MgZnSi2N4 (space group Pc, No. 7) by PBEsol+D3 (remark: doubtful: it includes the strain energy of another functional's geometry) → mixing enthalpy with respect to Pna21 ZnSiN2 and Pna21 MgSiN2 -2.833 meV per atom